First-principles data

At the CHGNet 0.3.0 (machine-learned potential) level, nickeline (NiAs) ([0001] axis strained uniaxially by +1.5%) shows an energy relative to the unstrained structure of 0.771 meV per atom and a uniaxial tensile stress (negative in compression) of 1.219 GPa.
According to PET-OMAD-S+D3(BJ) (machine-learned potential), moissanite-6H (SiC) (+2.4% (11-20) biaxial strain, out-of-plane dimension fixed) has an energy relative to the unstrained structure of 19.84 meV per atom and an average in-plane stress (σ_xx + σ_yy)/2 (tensile > 0) of 12.45 GPa.
According to PBE+D3, cubic BAs in #216 ([111] axis strained uniaxially by +1.2%) has an energy relative to the unstrained structure of 1.944 meV per atom and a uniaxial tensile stress (negative in compression) of 3.737 GPa.
According to rSCAN, ZnSe (-2.4% (001) biaxial strain, out-of-plane dimension fixed) has an energy relative to the unstrained structure of 13.87 meV per atom and an average in-plane stress (σ_xx + σ_yy)/2 (tensile > 0) of -3.933 GPa.
At the MACE-MPA-0 (machine-learned potential) level, MoSi2-type Ti2Pd in I4/mmm (-1.5% biaxial strain in the (001) plane) shows an energy relative to the unstrained structure of 3.184 meV per atom and an average in-plane stress (σ_xx + σ_yy)/2 (tensile > 0) of -2.033 GPa.
At the PW91 level, Mg2Si in Fm-3m (-1.5% uniaxial strain along [001]) shows an energy relative to the unstrained structure of 1.685 meV per atom and a uniaxial tensile stress (negative in compression) of -1.677 GPa.
According to Tersoff (force field), GaAs ([001] axis strained uniaxially by +1.5%) has an energy relative to the unstrained structure of 1.546 meV per atom and a uniaxial tensile stress (negative in compression) of 1.476 GPa.
At the PET-OMAD-S (machine-learned potential) level, YGa2 in #191 (under biaxial strain of +3.6% in the (0001) plane) shows an energy relative to the unstrained structure of 19.31 meV per atom and an average in-plane stress (σ_xx + σ_yy)/2 (tensile > 0) of 2.563 GPa.
According to PBE, A7 Sb (+2% (0001) biaxial strain, out-of-plane dimension fixed) has an energy relative to the unstrained structure of 8.778 meV per atom and an average in-plane stress (σ_xx + σ_yy)/2 (tensile > 0) of 2.080 GPa.
At the PBE level, InAlP2 in P-4m2 (-1.6% uniaxial strain along [110]) shows an energy relative to the unstrained structure of 1.345 meV per atom and a uniaxial tensile stress (negative in compression) of -1.080 GPa.
At the GFN1-xTB (tight binding) level, zinc-blende BeTe (uniaxial strain ∥ [111]: +2%, transverse dimensions constant) shows an energy relative to the unstrained structure of 4.926 meV per atom and a uniaxial tensile stress (negative in compression) of 3.622 GPa.
At the Stillinger-Weber (force field) level, wurtzite ZnS in #186 (under biaxial strain of -0.8% in the (0001) plane) shows an energy relative to the unstrained structure of 0.892 meV per atom and an average in-plane stress (σ_xx + σ_yy)/2 (tensile > 0) of -0.949 GPa.
According to RPBE, B2NP in #156 (+5.4% shear deformation between [11-20] and [1-100]) has an energy relative to the unstrained structure of 13.24 meV per atom and a shear stress component of 8.427 GPa.
At the MACE-MPA-0+D3(BJ) (machine-learned potential) level, B2PSb in R3m (+3% biaxial strain in the (0001) plane, other dimensions held) shows an energy relative to the unstrained structure of 21.79 meV per atom and an average in-plane stress (σ_xx + σ_yy)/2 (tensile > 0) of 7.476 GPa.
According to optB88-vdW, AlBN2 in #160 (under biaxial strain of +0.8% in the (0001) plane) has an energy relative to the unstrained structure of 1.805 meV per atom and an average in-plane stress (σ_xx + σ_yy)/2 (tensile > 0) of 4.298 GPa.
According to SevenNet-0 (machine-learned potential), rutile RuO2 ([110] axis strained uniaxially by +0.75%) has an energy relative to the unstrained structure of 0.355 meV per atom and a uniaxial tensile stress (negative in compression) of 1.424 GPa.
At the PET-MAD-S 1.6 (machine-learned potential) level, alpha-LiAlO2 in R-3m (+2.25% shear strain between [0001] and [1-100]) shows an energy relative to the unstrained structure of 0.933 meV per atom and a shear stress component of 1.716 GPa.
According to r2SCAN, Mg3Sb2 in #164 ([11-20] axis strained uniaxially by +2%) has an energy relative to the unstrained structure of 1.577 meV per atom and a uniaxial tensile stress (negative in compression) of 0.959 GPa.
At the r2SCAN level, SnSi3 in #156 (under biaxial strain of -2.4% in the (0001) plane) shows an energy relative to the unstrained structure of 16.25 meV per atom and an average in-plane stress (σ_xx + σ_yy)/2 (tensile > 0) of -4.769 GPa.
At the PET-MAD-S 1.6+D3(BJ) (machine-learned potential) level, cubic Ca3PCl3 (under biaxial strain of -1.5% in the (001) plane) shows an energy relative to the unstrained structure of 4.304 meV per atom and an average in-plane stress (σ_xx + σ_yy)/2 (tensile > 0) of -1.873 GPa.
According to r2SCAN, SiGe in P-6m2 (-1.2% biaxial strain in the (10-10) plane) has an energy relative to the unstrained structure of 4.195 meV per atom and an average in-plane stress (σ_xx + σ_yy)/2 (tensile > 0) of -2.580 GPa.
At the r2SCAN level, B2NAs in #115 ([110] axis strained uniaxially by +3%) shows an energy relative to the unstrained structure of 9.516 meV per atom and a uniaxial tensile stress (negative in compression) of 10.87 GPa.
According to r2SCAN, vacancy-ordered double perovskite Cs2TiCl6 (+1.6% (001) biaxial strain, out-of-plane dimension fixed) has an energy relative to the unstrained structure of 0.493 meV per atom and an average in-plane stress (σ_xx + σ_yy)/2 (tensile > 0) of 0.415 GPa.
According to PBEsol, BaAlSiH in #156 (uniaxial strain ∥ [0001]: -2.4%, transverse dimensions constant) has an energy relative to the unstrained structure of 2.524 meV per atom and a uniaxial tensile stress (negative in compression) of -1.597 GPa.
At the PW91 level, InGaP2 in #156 ([0001] axis strained uniaxially by +2.4%) shows an energy relative to the unstrained structure of 5.362 meV per atom and a uniaxial tensile stress (negative in compression) of 3.110 GPa.
According to SevenNet-l3i5 (machine-learned potential), CuAu-ordered GaAlAs2 ([001] axis strained uniaxially by -3.6%) has an energy relative to the unstrained structure of 4.851 meV per atom and a uniaxial tensile stress (negative in compression) of -1.726 GPa.
At the PET-MAD-S 1.6 (machine-learned potential) level, cubic antiperovskite Na3OCl (under biaxial strain of +1.5% in the (001) plane) shows an energy relative to the unstrained structure of 2.044 meV per atom and an average in-plane stress (σ_xx + σ_yy)/2 (tensile > 0) of 1.201 GPa.
According to PET-OMAD-S (machine-learned potential), wurtzite AlN in P63mc (+4.5% biaxial strain in the (0001) plane) has an energy relative to the unstrained structure of 51.10 meV per atom and an average in-plane stress (σ_xx + σ_yy)/2 (tensile > 0) of 15.88 GPa.
According to MACE-MPA-0 (machine-learned potential), ZrSiC2 in P3m1 (-1.5% biaxial strain in the (0001) plane) has an energy relative to the unstrained structure of 3.805 meV per atom and an average in-plane stress (σ_xx + σ_yy)/2 (tensile > 0) of -2.983 GPa.
According to PBEsol, K2PdC2 in P-3m1 (+1.5% uniaxial strain along [0001]) has an energy relative to the unstrained structure of 4.228 meV per atom and a uniaxial tensile stress (negative in compression) of 3.801 GPa.
According to PET-MAD-S 1.6 (machine-learned potential), KZnSb in P-6m2 (+3% biaxial strain in the (0001) plane) has an energy relative to the unstrained structure of 17.32 meV per atom and an average in-plane stress (σ_xx + σ_yy)/2 (tensile > 0) of 2.765 GPa.
At the MACE-MPA-0 (machine-learned potential) level, cubic Li3Sb ([110] axis strained uniaxially by +0.8%) shows an energy relative to the unstrained structure of 0.228 meV per atom and a uniaxial tensile stress (negative in compression) of 0.517 GPa.